First-principles data

Crystal, Functional, Remark, Result
single Co adatom on 1 ML pseudomorphic W/Ta(110), RPBE, not checked against measurements; the added element's arrangement is assumed, E_a for hopping along the fast-diffusion direction 0.547 eV
isolated Cu adatom on Cu(111) with 0.25 ML O, RPBE, not checked against measurements; the added element's arrangement is assumed, E_a for hopping along the fast-diffusion direction 0.787 eV
lone Cu adatom on Mo(110) with 0.5 ML of O preadsorbed at threefold hollows in a (2×1) pattern, RPBE, the same calculation in r2SCAN+rVV10 missed its lab check on barriers, E_a for hopping along the fast-diffusion direction 0.262 eV; hopping barrier in the direction with the second-lowest diffusion barrier 1.286 eV
Mo monomer on Ru(0001) with a quarter of the first-layer atoms replaced by Pd, DFT-PBEsol, not checked against measurements; the added element's arrangement is assumed, E_a for hopping along the fast-diffusion direction 1.517 eV
isolated Mo adatom on 2 ML of pseudomorphic Mo on W(110), DFT-PBEsol, not checked against measurements; the added element's arrangement is assumed, E_a for hopping along the fast-diffusion direction 0.632 eV